Simulation summary

With r2SCAN, we obtain for Cu2CdHfS2Se2 in Fmm2 a computed band gap E_g of 1.33 eV.
With r2SCAN, we obtain for CdRhIrTi in I-4m2 (on the lattice of TiIrRhIn) a computed band gap E_g of 0.00 eV.
Calculations on CuZnTiHf in P4mm with HISS yield a computed band gap E_g of 0.00 eV.
With TASK, we obtain for GaSrAs in P3m1 a computed band gap E_g of 0.76 eV.
With DD-r2SCANH, we obtain for BeRb2Cs2AsP in R3m (+2.25% biaxial strain in the (0001) plane) a computed band gap E_g of 2.02 eV.
Calculations on MoSTe in F-43m with PBEsol yield a computed band gap E_g of 0.00 eV.
Calculations on Mg3N2 in P63/mmc with AK13 yield a computed band gap E_g of 2.35 eV. Experimentally, Mg3N2 (anti-bixbyite, Ia-3) has a band gap of 2.8 eV.
With TPSS, we obtain for GaIn2N3 in P3m1 a computed band gap E_g of 0.00 eV.